Computed values

Compound; Case; Theory; Remark; Binding energy offset of the hafnium 4f7/2 photoemission peak from the substrate's own peak [eV]
F-terminated amorphous HfO2 (6.7 F nm⁻²); "surface Hf atom (bonded to 3 O and 4 F, and to N of the adsorbate; 2.7 Å below the adsorbate-free surface's top heavy atom) beside intact adsorbed N2, coverage 0.84 per nm²"; HSE06 ΔSCF on r2SCAN+rVV10 geometries; "its lab check passed, but had no case like this; one small patch, and a learned potential made the glass; the surface is metastable, as it has a lower form; less sure for a transition metal in a compound"; 0.98